Computed values

Task: estimate the r²SCAN+rVV10 result for cubic LaAlO₃(100) covered by tetragonal CaWO₄(001).
Answer: work of separation 1.86 J/m², shortest distance across 1.82 Å and interface dipole 0.35 eV

Q: What does r2SCAN meta-GGA give for YSn3 on Ge(110)?
A: The interface energy is 0.14 J/m².

Q: What does HSE06 with spin–orbit coupling give for the junction between InP and In₀.₆₂₅Al₀.₃₇₅As₀.₆₈₇₅P₀.₃₁₂₅, pseudomorphic on InP(001)?
A: The electron barrier from the first layer into the second is 0.180 eV, the hole barrier from the first layer into the second is -0.159 eV, the computed first layer's gap is 1.384 eV and the computed second layer's gap is 1.405 eV.

Q: What does r²SCAN with HSE06 band edges give for ZrIr₂ in contact with ZnO(0001) (remark: this method failed its lab check)?
A: The electron barrier is -1.12 eV and the hole barrier is 3.62 eV.

Q: What does r²SCAN+rVV10 with HSE06 band edges give for tetragonal Si₃Ge(110) [diamond structure (100)] with a tetragonal WSi₂(110) overlayer (remark: this method failed a lab check: a barrier's change between two metals on one substrate)?
A: The electron barrier is 0.40 eV and the hole barrier is 0.43 eV.

Q: What does r²SCAN+rVV10 with HSE06 band edges give for hexagonal ZnO(0001)A grown on orthorhombic SrGa₂Te₄(010)?
A: The valence offset (film less substrate) is -1.33 eV and the conduction offset (film less substrate) is 0.35 eV.

Q: What does HSE06 hybrid DFT give for F-43m CdSe(100) on I-42d ZnSnAs2(100), fit 3 (remark: not checked against measurements)?
A: The valence offset (film less substrate) is -0.73 eV and the conduction offset (film less substrate) is 0.00 eV.

Task: estimate the r²SCAN+rVV10 result for cubic Cu(100) covered by tetragonal HfSiO₄(101) (remark: this method missed its lab check).
Answer: static permittivity of the film's bulk crystal along the normal 11.4 and electronic permittivity of the film's bulk crystal along the normal 3.77